DFT results

Crystal & Symmetry & Case & Theory & Remark & Result \\
\hline
TiO2 anatase & - & (001) film at +0.5% biaxial strain, space group I41/amd, the ideal anatase cell's axes a ≤ b & r2SCAN+rVV10 & not checked against measurements & a 3.794 Å; cell length b 3.794 Å; lattice constant c 9.459 Å; V/Z 34.04 Å^3 \\
the aqueous cleavage of the Si-O bond of Si(OH)F2-OSiH3 (a cluster model of SiO2) by F⁻ & - & no further explicit waters, etchant at 1 mol/L, associative path & ωB97M-V/SMD//B3LYP-D4 & this method missed its lab check; with so few waters the separated reactants lie too high, so the etchant seems too reactive & gas-phase electronic energy term in the Gibbs free energy barrier ΔG‡ at 25 °C 68.1 kJ/mol; continuum solvation contribution to the Gibbs energy of activation at 25 °C 32.3 kJ/mol; ΔZPVE term in ΔG‡ (25 °C) -6.3 kJ/mol; thermal enthalpy contribution to the Gibbs free energy of activation at 25 °C -0.5 kJ/mol; entropic contribution (−TΔS‡) to the Gibbs free energy of activation at 25 °C -0.4 kJ/mol \\
gas-phase reaction [CdMe2]2 → 2 CdMe2 & - & - & ωB97M-V//PBE0-D3(BJ) in PySCF & not checked against measurements; the dimer is a loose pair & 298 K dissociation enthalpy 8.9 kJ/mol \\
Si(100)-(2×1) with H-Si-Si-H surface dimers (one H per dimer atom) & - & reaction Si-H* + HfI4 → Si-HfI3* + HI, 1.18 nm² cell & optB88-vdW//r2SCAN+rVV10 & not checked against measurements & ΔE_rxn (separated reactants → adsorbed products) 0.75 eV; ΔE, separated reactants → separated products 1.10 eV; by-product desorption energy 0.35 eV \\
formation of adsorbed 1,5-cyclooctadiene and O* from cyclo[CH(O)CH2CH2CHCHCH2CH2CH]* on Ir(111) & - & cod: 1,5-cyclooctadiene & harmonic transition-state theory on rev-vdW-DF2 & this method missed its lab check on barriers & decadic logarithm of the forward rate coefficient in s⁻¹ at 200 °C 2.4; decadic logarithm of the forward rate coefficient in s⁻¹ at 300 °C 4.4; decadic logarithm of the forward rate coefficient in s⁻¹ at 400 °C 5.8; log10 of the reverse rate constant in s⁻¹ at 300 °C, per site at unit coverages 2.0 \\
•Ga≡N3 defect near the interface of Si3N4 on polar-face GaN & - & 0.6 Å into the GaN from interface 1, the Ga face, (0001), of GaN against Si3N4 & HSE06 & one site in one model; this method missed its lab check & one third of the trace of the 69Ga hyperfine tensor A, atom with the most spin, charge state 0 2359.8 MHz \\
wurtzite GaN & P63mc & Tc on Ga's site, in its lowest form at each charge & HSE06 & not checked against measurements & relaxation volume ΔV_rel of the +1 charge state, Fermi energy at the valence band edge 3.4 Å^3; trace of the relaxation volume tensor for q = +1, EF at the CBM 9.5 Å^3; slope of defect formation energy vs. (001) biaxial tensile strain, charge state +1, Fermi level at VBM -116 meV/%; strain derivative of the defect formation energy for uniaxial stress along [100] (tensile strain positive), charge state +1, EF at the VBM, minimum over defect orientations -48 meV/%; upper limit over orientations of the formation energy vs. tensile strain slope, uniaxial stress along [100], charge +1, Fermi energy at the valence band edge -35 meV/% \\
rutile TiO2 with 1 Sc_Ti and 1 Li_i per 8-f.u. cell & - & lowest arrangement found, stress-free, space group P-1, the ideal rutile cell's axes a ≤ b, single domain at 0 K and fixed strain & LDA & the same calculation in r2SCAN+rVV10 missed its lab check; functionals disagree on whether it's polar; undoped rutile TiO2 comes out much too soft & smallest principal component of the static permittivity tensor 107; intermediate principal static relative permittivity 119; highest principal value of the static permittivity tensor 303 \\
gas-phase conversion of RuOF4 to RuOClF3 via protonolysis by HCl with release of HF & - & - & CCSD(T)//ωB97X-D3(BJ) & the same calculation in ωB97M-V missed its lab check on transition metals' reaction enthalpies & ΔrH(298 K) -46.0 kJ/mol \\
an isolated pair of neutral Al and Mo atoms & - & lowest electronic state found, relative to the separate atoms & scalar-relativistic CCSD(T) & not checked against measurements; less sure, as one determinant describes the pair poorly & interaction energy at a separation of 0.9 Å 156.8 eV \\
gas-phase reaction MoH2Cp2 + SiH3OH → MoH(OSiH3)Cp2 + H2 & - & second reactant: a molecular model of a lone silanol, in its smallest model; surface modeled: silica & PW6B95-D3(BJ)//ωB97X-D3(BJ) & not checked against measurements & activation enthalpy ΔH‡ at 298 K for the singlet pathway from isolated reactants 168.5 kJ/mol \\
gas-phase dissociation Ta(NEt2)2⁺ (rearranged) → Ta(NEt2) + NEt2⁺ (rearranged) & - & - & ωB97M-V//ωB97X-D3(BJ) & not checked against measurements; a ground state's spin is unsure; spin-contaminated & ΔE of dissociation at 0 K 3.52 eV \\
gaseous La(OH) & - & name: hydroxolanthanum & PBE0-D3(BJ)//ωB97X-D3(BJ) & not checked against measurements & adiabatic ionisation energy 5.32 eV; VEA 0.49 eV; electron affinity E(optimized neutral) − E(optimized anion) 0.49 eV; vertical detachment energy (VDE) of the anion 0.59 eV \\
a-HfO2/a-InGaZn4O7 stack & - & model's 3 O atoms bonded to two Zn, one Hf and one In in the amorphous InGaZn4O7 in a stack & PBEsol on HSE06 geometries & atoms' shifts narrowly missed their lab check; one small model of the interface & ⟨ΔEB⟩ of O 1s (initial state, zero at the mean line inside the amorphous InGaZn4O7) -0.58 eV; lowest initial-state O 1s BE shift with respect to the average line position inside the a-InGaZn4O7 -0.94 eV; highest initial-state O 1s binding energy shift with respect to the average inside the a-InGaZn4O7 0.06 eV \\
pristine molybdenum (110) substrate & - & surface Mo atom (bonded to 10 Mo, and to O of the adsorbate; level with the adsorbate-free surface's top heavy atom; one of 3 alike) beside intact adsorbed HCOOH, coverage 0.89 per nm² & PBEsol ΔSCF on r2SCAN+rVV10 geometries & - & binding energy of the Mo 3d5/2 photoemission line (zero at the Fermi level, calibrated using one measured line) 227.83 eV; ΔBE(Mo 3d5/2) vs. the substrate peak -0.06 eV \\
electron-attachment-induced cleavage of vapor-phase InH3(NH3) into neutral InH2(NH3) and the atomic hydrogen anion & - & - & B2GP-PLYP-D3(BJ)//ωB97X-D3(BJ) & not checked against measurements & thermochemical threshold Eth(0 K) 2.58 eV \\
CaNiGeH & P4/nmm & r2SCAN structure & r2SCAN with spin–orbit coupling & - & ballistic conductance per unit area across the (001) plane 0.0672 ×10¹⁵ S/m²; ballistic conductance per unit area across the (100) plane 0.609 ×10¹⁵ S/m²; ballistic conductance per unit area across the (110) plane 0.588 ×10¹⁵ S/m²; ballistic conductance per unit area across the (101) plane 0.553 ×10¹⁵ S/m²; ballistic conductance per unit area across the (111) plane 0.560 ×10¹⁵ S/m² \\
Ge(111), with one H on each top Ge atom & - & etch step (*Ge)SiHF2 + HF(g) → *GeH + SiHF3(g) (HF breaking the last Si-Ge back bond), 1.25 nm² cell & HSE06-D3(BJ)//r2SCAN+rVV10 with a CCSD(T) cluster correction & r2SCAN+rVV10 missed its lab check on barriers & ΔE‡ relative to the adsorbed reactants 1.67 eV; ΔETS vs. isolated reactants 1.46 eV; reverse activation barrier with respect to the adsorbed final state 2.91 eV \\
nitrogen-containing SiO2 on the (110) surface of silicon & - & Si atom (bonded to 3 Si at 2.30 to 2.33 Å; 0.0 Å from the defect's centre; 1.1 Å into the Si from the interface) at a Si dangling bond (backed by three Si, a centre of the Pb family) (charge +1; 1.1 Å into the Si from the interface) in a stack & HSE06 & one small model of the interface & ground-state Si partial charge from intrinsic atomic orbitals 0.13 e \\
gas-phase reaction TeCl2 + H2O → TeCl(OH) + HCl & - & - & PBE0-D3(BJ) & - & transition-state imaginary wavenumber (magnitude) 650 cm-1; length of the O-H bond being cleaved at the first-order saddle point 1.259 Å; length of the Te-Cl bond being cleaved at the first-order saddle point 2.885 Å; forming Cl-H bond length in the transition state 1.505 Å; forming Te-O bond length in the transition state 2.053 Å \\
Ru (single atom) / free-standing pristine 1L GaSe & - & at the transition state for passing through & r2SCAN+rVV10 & - & distance from the sheet's mid-plane 3.90 Å; Bader charge of Ru 0.18 e; Hirshfeld moment on Ru 1.79 μ_B; spin moment of the whole cell (N↑ − N↓) 2 μ_B; r_min(Ru–Se) 2.48 Å; distortion energy of the sheet 0.18 eV \\
a-In2O3 & - & O atom (bonded to 3 In; 3.67 Å from the defect) at interstitial H (charge +1; as a hydroxyl; nearest metals In at 2.7 Å, In at 2.7 Å, In at 2.8 Å, In at 3.1 Å and In at 3.3 Å) & HSE06 on r2SCAN geometries & such values missed their lab check; a learned potential made the glass; includes a lasting rearrangement of the glass & electric quadrupole coupling constant C_Q of the O-17 nucleus 4.92 MHz \\
reaction Al(hfac)(CH3)2* → Al(hfac)(CH3)* + CH3* on Ru(0001) & - & hfac: hexafluoroacetylacetonate & harmonic transition-state theory on optB88-vdW//rev-vdW-DF2 & the same calculation in rev-vdW-DF2 missed its lab check on barriers & decadic logarithm of the forward rate coefficient in s⁻¹ at 200 °C 11.7; decadic logarithm of the forward rate coefficient in s⁻¹ at 300 °C 11.9; decadic logarithm of the forward rate coefficient in s⁻¹ at 400 °C 12.1; log10 of the reverse rate constant in s⁻¹ at 300 °C, per site at unit coverages 4.8; common logarithm of the reaction probability per molecule striking the surface from the gas at 300 °C 0.0 \\
O2 adsorbed on Si-CH3-terminated a-SiO2 (4.1 Si-CH3 nm⁻²) & - & coverage 0.69 per nm², reacted: CH3O2 (with CH3 from the surface, on Si) & RPBE-D3//r2SCAN+rVV10 & not checked against measurements; one small patch, and a learned potential made the glass; other products may be lower & reactive adsorption energy relative to the gas-phase molecule (negative = exothermic) -1.33 eV \\